Au3AgCu2 (P4/mmm) was studied in MACE-MPA-0 (machine-learned potential) (remark: without LO-TO splitting), where its ω_max(Γ) equals 180 cm⁻¹.
CoW (P4/mmm) was studied in DFT (PBEsol), where its B0 equals 309 GPa.
Within v2-sregTM, As2S2Se (R3m) is found to have a calculated minimum direct energy gap of 0.819 eV.
Within DFT (r2SCAN), MgCaSF2 (P4mm) is found to have a mean atomic volume of 16.1 Å^3/atom.
RhMn3 (Pm-3m) ((001) biaxial strain, ε∥ = +2.25%, ε⊥ = 0) was studied in MACE-MPA-0 (machine-learned potential), where its ΔE vs. the undeformed cell equals 8.566 meV/atom and its mean biaxial stress (tension positive) equals 4.511 GPa.
AuHgPd2Sc2 (Amm2) was studied in DFT (PBEsol), where its ΔHf equals -0.81 eV atom⁻¹.
InB4NAs4 (R3m) was studied in vdW-DF (remark: doubtful: it includes the strain energy of another functional's geometry), where its ΔHf equals 0.01 eV atom⁻¹.
Sn6Ga2Mn (P-62m) was studied in HSE12 (remark: not the ground state), where its total magnetic moment per atom equals 0.45 Bohr magnetons per atom.
Ga2In3Sc3N8 (P2/m) ((010) biaxial strain, ε = -2.4%) was studied in DFT (r2SCAN) (remark: without LO-TO splitting), where its ω_max(Γ) equals 679 cm⁻¹.
Hf2S3Te (P3m1) was studied in rVV10 (remark: without LO-TO splitting), where its ω_max(Γ) equals 307 cm⁻¹.
Within hybrid DFT (HSE06), K2AgIrCl6 (P-3m1) (-0.5% uniaxial strain along [1-100]) is found to have a mean atomic volume of 28.9 Å^3/atom.
Within hybrid DFT (HSE06), CuInLa2 (Fm-3m) is found to have a lowest zone-centre optic mode frequency (negative when imaginary) of 38.67 cm⁻¹.
Within DFT (r2SCAN), RbKS5 (Cm) is found to have an isotropic shear modulus μ (Hill approximation) of 3.65 GPa, a Young's modulus (Voigt–Reuss–Hill average) of 9.53 GPa, a VRH Poisson's ratio of 0.307, an isotropic aggregate VP of 2.454 km/s and an aggregate shear-wave velocity VS of 1.296 km/s.
chalcopyrite magnesium silicon diphosphide (I-42d) ([100] axis strained uniaxially by +3%) was studied in DFT (r2SCAN), where its ΔE vs. the undeformed cell equals 4.779 meV/atom and its uniaxial stress σ (positive in tension) equals 2.533 GPa.
Within DFT (PBEsol), Al3IrTi2 (R-3m) (remark: without LO-TO splitting) is found to have an ω_max(Γ) of 552 cm⁻¹.
Within DFT-LDA, Sn2CoY (Cmcm) (remark: doubtful: it includes the strain energy of another functional's geometry) is found to have a ΔHf of -0.56 eV atom⁻¹.
Tl3AsO4 (thallous arsenate) (P63) was studied in DFT (r2SCAN), where its ΔHf equals -1.19 eV atom⁻¹.
Within DSH, Cd2Br3Cl3 (C2) is found to have a calculated Eg of 5.64 eV.
Within DFT (PBEsol), Sc2SbP (P63/mmc) (remark: without LO-TO splitting) is found to have an ω_max(Γ) of 316 cm⁻¹.
ZnAuMg2Ba (I4mm) was studied in r2SCAN+rVV10, where its ΔHf equals -0.39 eV atom⁻¹.
Ta2NbTiN4 (Pmm2) was studied in r2SCAN+SOC, where its mean atomic volume equals 10.5 Å^3/atom.
Within DFT-LDA, PtTe (R-3m) (+2.4% uniaxial strain along [1-100], other dimensions held) is found to have a mean density of states in a window of roughly ±0.2 eV centred on EF of 0.474 states/eV per atom and a Fermi velocity averaged over the Fermi surface of 7.734 10⁵ m/s.
ZnHf (P4/mmm) was studied in WC, where its calculated Eg equals 0.00 eV.
Al2K2Po3Te (Fmm2) was studied in DFT (PBEsol), where its B0 equals 20 GPa.
Within r2SCAN+D3(BJ), ScRbGeBr3Cl3 (P1) (remark: doubtful) is found to have a hole conductivity effective mass (directional harmonic mean) of 4.179 m0.
Al3Cu2Sc (P6/mmm) was studied in r2SCAN-L, where its ΔHf equals -0.36 eV atom⁻¹.
Pt3V (Pm-3m) was studied in WC, where its mean density of states in a window of roughly ±0.2 eV centred on EF equals 1.103 states/eV per atom, its Fermi velocity averaged over the Fermi surface equals 2.440 10⁵ m/s, its spin polarization near EF equals 73.67 % and its maximum spin magnetic moment on a single atom equals 1.422 μ_B. Experimentally, Pt3V (phase not stated) has an ordered moment of 1 μB (for V, 1.7 K, atomically ordered).
CoMn (Pmma) (P = 8 GPa) was studied in DFT (PBEsol), where its lowest zone-centre optic mode frequency (negative when imaginary) equals 165.5 cm⁻¹.
Ga3InZn2O8 (R-3m) was studied in DFT (PBEsol), where its lowest zone-centre optic mode frequency (negative when imaginary) equals 100.8 cm⁻¹, its mean electronic dielectric constant ε∞ equals 4.417, its isotropically averaged refractive index n(λ → ∞) equals 2.102 and its optical birefringence (extraordinary minus ordinary) equals 0.035.
ZrPbAg2S2Se2 (C2) was studied in DFT-LDA, where its ΔHf equals -0.60 eV atom⁻¹.
Cs2GeF2Cl4 (I4/mmm) was studied in r2SCAN+D3(BJ)-ATM, where its average electron effective mass equals 0.76 m0.
WC-type ruthenium monoboride ((10-10) biaxial strain, ε = -1%) was studied in hybrid DFT (HSE06) (remark: without LO-TO splitting), where its ω_max(Γ) equals 571 cm⁻¹.